Simulation summary

Q: What does PET-OMat-S+D3(BJ) (machine-learned potential) give for HgCd<sub>5</sub>S<sub>3</sub>Se<sub>3</sub> (No. 156)?
A: The E<sub>f</sub> is -0.53 eV/atom.